## MnCoNi2 (Pmmm)
DFT (r2SCAN) results
remark: not the ground state
density of states within about 0.2 eV of the Fermi level: 0.512 states/eV per atom
mean Fermi velocity: 4.497 10⁵ m/s
spin polarisation near the Fermi level: -47.75 %
largest spin moment on one atom: 3.585 μB

## LaPd (Cmcm)
PW91 results
density of states within about 0.2 eV of the Fermi level: 0.753 states/eV per atom
mean Fermi velocity: 4.952 10⁵ m/s

## FeCoO$_3$ (R-3)
DFT (PBEsol) results
density of states within about 0.2 eV of the Fermi level: 0.801 states/eV per atom
spin polarisation near the Fermi level: 7.96 %
largest spin moment on one atom: 3.150 μB

## BiGaO$_2$Te (I4mm)
DFT (r2SCAN) results
density of states within about 0.2 eV of the Fermi level: 0.186 states/eV per atom